{"compound": "Ga vacancy near the Al₂O₃/In₀.₅Ga₀.₅As(001) (As-terminated) interface", "system": "5.4 Å into In₀.₅Ga₀.₅As from interface 2, lower As-terminated (001) In₀.₅Ga₀.₅As against Al₂O₃, site bonded to 4 As", "method": "HSE06", "remark": "one site in one model; the defect moves or rebonds away from this site; this method missed its lab check", "isotropic 115In hyperfine parameter at the most spin-polarized atom in charge state 0 [MHz]": -307.8}